DFT results

IrNi2Ge in P4/mmm, neutral Ge vacancy, 32-atom cell
functional: BEEF-vdW
spin polarisation near the Fermi level: -11.23 %
largest spin moment on one atom: 0.289 μB

Rh2NiSn in Fm-3m, Pd substituting for Rh, 1 in 16
functional: r2SCAN
remark: doubtful: the average over energy may be far from the value at the Fermi level itself, and can even change the other way
spin polarisation near the Fermi level: -58.79 %

(11-20) CoCu surface in R-3m, no. 166, d_slab = 3.7 Å
functional: HSE06
remark: doubtful
spin polarisation near the Fermi level: -8.39 %

Zr₂TiVN₄ in R3m, no. 160, Cr(V), on 1 of 4 sublattice sites
functional: r2SCAN
spin polarisation near the Fermi level: 16.71 %
net spin moment of the cell: 7.14 μB
largest spin moment on one atom: 2.459 μB

V₃Pd₅ in Cmmm, no. 65, Vac(V)× (next to 8 Pd and 4 V), simulation box of 32 atoms
functional: r2SCAN
remark: doubtful
spin polarisation near the Fermi level: 42.82 %
largest spin moment on one atom: 1.957 μB

Sr₃LaFe₄O₁₂ in Im-3m, no. 229
functional: HSE06
remark: doubtful
spin polarisation near the Fermi level: 99.98 %

VPd4Cu3 in Pmma, Mo substituting for V, 1 in 4
functional: r2SCAN
spin polarisation near the Fermi level: 24.16 %
largest spin moment on one atom: 1.704 μB

Cs₂PbCrCl₆ in I4/m, no. 87, Ag(Pb), on 1 of 4 sublattice sites
functional: HSE06
spin polarisation near the Fermi level: 100 %
net spin moment of the cell: 15 μB
largest spin moment on one atom: 3.492 μB